Formula; Space group; Case; Theory; Remark; Result
ordered ZnTe0.5S0.5; Cm, monoclinic; Al substituting for Zn (Al_Zn), crystallographic site 2a located at 0, 0, 0; HSE06 hybrid DFT; -; "ε(+/0) − E_v 2.08 eV; E_c − ε(+/0) 0.02 eV"
Sr(SH)2; P-3m1, trigonal; -; r²SCAN+rVV10; -; "energy above the hull (EAH) 41 meV per atom; cohesive energy per atom 3.62 eV per atom; ρ_calc 2.36 g/cm3"
dipotassium tetrabromopalladate; P4/mmm, tetragonal; (111) surface, Br termination above K2PdBr2, from the bulk band edges; r²SCAN+rVV10; -; ionization potential 6.17 eV
In2SnTe; I-42d, tetragonal; (110) surface, In termination above SnTe, from the bulk band edges; HSE06 hybrid DFT; -; ionization potential 4.73 eV
delta-uranic oxide; -; vacant O site (Va_O); r²SCAN with HSE06 band edges; "further charges may be stable; The perfect crystal gains by a distortion that a defect or a carrier set off in another calculation, so it is probably unstable at 0 K, and these numbers are for the undistorted form"; "number of unpaired electrons per defect of charge +2 0.00; number of unpaired electrons per defect of charge +1 1; number of unpaired electrons per defect of charge 0 2"
BaAu2Sb2; P2_1/m, monoclinic; (001) surface, Ba termination above Sb; r²SCAN+rVV10; -; work function 2.31 eV
cadmium(II) telluride; -; Br_i diffusion, singly positive; HSE06 hybrid DFT; this method missed its lab check; energy barrier for migration in three dimensions 0.54 eV
Cu2MgSiSeS3; Cm, monoclinic; vacant Se site (Va_Se), growth conditions giving the lowest defect formation energy; r²SCAN with HSE06 band edges; -; E_form (E_F at midgap) 2.50 eV